Computed values

Formula, Space group, Functional, Calculated band gap [eV], lab value
monoclinic InSb₂S₄I, C2/m, HSE06, 1.43, -
orthorhombic potassium isocyanate, Ima2, PBE0, 6.98, -
orthorhombic Cs₂LiPSe₄, Fddd, HSE06, 2.86, -
monoclinic Cs₆InAs₃, P2₁/m, HSE06, 1.25, -
hexagonal Sr₃GaN₃, P6₃/m, r2SCAN+rVV10, 0.85, -
orthorhombic Ra₃SnO₄, Pmn2₁, HSE06, 3.10, -
alpha-SnS, Pnma, HSE06, 1.11, "band gap = 1.1 eV (orthorhombic, approximate)"
orthorhombic Na₂AgSb, Cmcm, HSE06, 1.08, -
LaTaN3, P21/c, HSE06, 1.43, -
Ag8Ga7RhO16, R-3m, HSE06, 1.82, -
rhombohedral YCu₃S₃, R3̄, an optimally tuned hybrid with spin-orbit coupling, 2.32, "YCu3S3 (trigonal, P-3): band gap = 1.78 eV (conductivity)"
monoclinic Hg₂CdTe₂S, Cc, HSE06, 0.53, -
rhombohedral Rh₂AuSn₄, R3̄m, r2SCAN, 0.00, -
orthorhombic CdBeSe₂, Pna2₁, HSE06, 2.86, -
cubic Pd₃Ag₂S, P4₁32, HSE06, 0.00, "Pd3Ag2S (phase not stated): band gap = 0 eV (a metal, no gap)"
MgHg7Cd24Se32, P-43m, r2SCAN+rVV10, 0.65, -
triclinic BiSc₁₆In₁₅S₄₈, P1, HSE06+D3, 2.60, -
Fe3Pt4Ga, Pmmm, r2SCAN, 0.00, -
Sr16Y7Bi8GeO48, P1, r2SCANh, 0.93, -
monoclinic Ba₂₄Sr₁₁CrO₃₆, Pm, r2SCAN0, 3.52, -
monoclinic Ag₂CdGeSe₄, Pc, r2SCAN+rVV10, 0.68, -
rhombohedral Sc₂GeTe₄, R3̄m, vdW-DF-cx, 0.51, -
rhombohedral Mg₂TeI₂, R3̄m, HSE06, 2.32, -
Cu2SnS3, Cc, r2SCAN+rVV10, 0.00, -
Gd3TaO7, Cmcm, HSE06, 4.83, -
Cd2ZnTe3, Cc, HSE06, 1.66, -
rhombohedral Zr₂CN, R3̄m, r2SCAN+rVV10, 0.00, -
NaReO4, I41/a, an optimally tuned hybrid with spin-orbit coupling, 6.24, -
triclinic Cu₃Mn(BrO₃)₆, P1̄, HSE06, 0.15, -
K4NiO4, P42/nmc, r2SCAN, 0.32, -
Rb2MgH4, Pnma, r2SCAN, 4.44, -
hexagonal La₃AgSnS₇, P6₃, HSE06, 2.95, -